Si on Ga's site next to a vacancy of Ga in InGaZnO4 (space group P2/m) (an ordered alloy) was studied in DFT-HSE06 (remark: Si_Ga–v_Ga can rearrange into a lower defect), where its metastable acceptor ionization energy (0/-1) equals 1.28 eV, its metastable (0/-1) thermodynamic transition level below the conduction band edge equals 1.70 eV, its metastable (-1/-2) thermodynamic transition level above the valence band edge equals 1.37 eV and its metastable (-1/-2) thermodynamic transition level below the conduction band edge equals 1.61 eV.